DFT results

Calculations on interstitial Sr (Sr_i) in SrMgGe [Pnma, no. 62] with r²SCAN with HSE06 band edges (remark: further charges may be stable) yield a (+2/+1) double donor level above the valence band of 0.37 eV, a (+2/+1) double donor level below the conduction band of 0.02 eV, a (+1/0) donor level above the valence band of 0.39 eV and a donor ionization energy (+1/0) of 0.01 eV.

Calculations on Sc replacing Mg (Sc_Mg) in Rb2Mg5As4 [Cmcm, no. 63] (8f site, fractional coordinates 0, 0.36, 0.61) with r²SCAN+rVV10 with HSE06 band edges (remark: further charges may be stable) yield a (+1/0) donor level above the valence band of 1.73 eV and a donor ionization energy (+1/0) of 0.38 eV.